Calculated properties

1. GaFeMo in P-62m, V(Mo)^{0}, 27-atom supercell: PBEsol density of states within about 0.4 eV of the Fermi level 0.747 states/eV per atom, spin polarisation near the Fermi level -0.28 %, net spin moment of the cell 0.182 μB, largest spin moment on one atom 0.913 μB
2. PdCu3N in Pm-3m, S substituting for N, 1 in 8: r2SCAN density of states within about 0.4 eV of the Fermi level 0.150 states/eV per atom
3. Ga2SbBi in P-4m2, Sb(Bi)^{0}, 32-atom cell, chemical potentials of the pure elements: PBEsol defect formation energy -0.33 eV
4. Ta2WB2, (100) film, about 12 Å thick (on the ordered crystal's own axes), with Mo for the outermost Ta: HSE06 density of states within about 0.2 eV of the Fermi level 0.337 states/eV per atom